[HISS+SOC] ordered BaAl2Si1.5Sn0.5 [P-4m2]: volume = 23.0 Å³/atom
[HSE06+D3(BJ)] bismuth indium scandium telluride BiIn2ScTe6 [Cm]: theoretical smallest direct gap = 1.031 eV